Ba12Zn5In [Immm] | r2SCAN | local magnetic moment on In: 0.13 μ_B
Rb2NaMnF6 [I4/mmm] | r²SCAN+U | local magnetic moment on Mn: 3.30 μ_B
CeEuCo4Si4 [P4/mmm] | r2SCAN | local magnetic moment on Ce: 0.68 μ_B | local magnetic moment on Eu: 6.65 μ_B | local magnetic moment on Co: -0.62 μ_B
Cr₄CeS₈ [R3̄m, #166] | r2SCAN | local magnetic moment on Ce: 0.40 μ_B
Rh₂CrNa₂Se₆ [C2/m, #12] | r2SCAN | local magnetic moment on Cr: 2.88 μ_B | local magnetic moment on Rh: -0.05 μ_B
MgFe22B6 [Fm-3m] | r2SCAN | local magnetic moment on Mg: -0.11 μ_B | local magnetic moment on B: -0.22 μ_B
MoEuBa₂O₆ [Fm3̄m, #225] | r2SCAN | local magnetic moment on Eu: 6.27 μ_B | local magnetic moment on Mo: 0.29 μ_B
Mg2TcGa3 [R-3m] | r2SCAN | local magnetic moment on Tc: 0.21 μ_B
InCeNa₂Se₄ [P2/m, #10] | r²SCAN+rVV10 | local magnetic moment on Ce: 0.95 μ_B
IrFeMnV [F4̄3m, #216] | r2SCAN | local magnetic moment on V: -0.83 μ_B | local magnetic moment on Mn: 3.47 μ_B | local magnetic moment on Fe: 2.26 μ_B | local magnetic moment on Ir: 0.34 μ_B
FeMnBaP₂ [I4̄m2, #119] | r2SCAN | local magnetic moment on Mn: 3.45 μ_B | local magnetic moment on Fe: -2.62 μ_B | local magnetic moment on P: -0.04 μ_B
KCrVBr6 [P-31c] | r²SCAN+U+rVV10 | local magnetic moment on Cr: 2.98 μ_B | local magnetic moment on V: 2.54 μ_B | local magnetic moment on Br: -0.03 μ_B
PuGd₂O₆ [P3̄m1, #164] | r2SCAN | local magnetic moment on Gd: 6.86 μ_B | local magnetic moment on Pu: 1.99 μ_B
Rb2CrNp2S6 [C2/m] | r²SCAN+rVV10 | local magnetic moment on Cr: 2.91 μ_B | local magnetic moment on Np: 3.30 μ_B
NiCoYSi₂ [I4̄m2, #119] | r2SCAN | local magnetic moment on Co: 1.07 μ_B | local magnetic moment on Ni: 0.29 μ_B
GaIn₂CeCl₆ [P2₁/c, #14] | r²SCAN+U | local magnetic moment on Ce: 0.99 μ_B
AuCo₃N [Pm3̄m, #221] | r2SCAN | local magnetic moment on Co: 1.62 μ_B | local magnetic moment on Au: 0.04 μ_B | local magnetic moment on N: 0.13 μ_B
CrAl₂GaS₆ [C2/c, #15] | r2SCAN | local magnetic moment on Cr: 2.75 μ_B
AlCuTlF₆ [C2, #5] | r²SCAN+U | local magnetic moment on Cu: 0.81 μ_B
NaPbCrF6 [P-31c] | r²SCAN+U | local magnetic moment on Cr: 2.41 μ_B
LiEuAs2O7 [P1] | r2SCAN | local magnetic moment on Eu: 5.90 μ_B
NiN₃O₉ [Ima2, #46] | r²SCAN+U | local magnetic moment on Ni: 1.50 μ_B
PuRb₂F₇ [C2/c, #15] | r²SCAN+U | local magnetic moment on Pu: 2.74 μ_B
kappa-FeMo₄Zr₉ | r2SCAN | local magnetic moment on Fe: 1.31 μ_B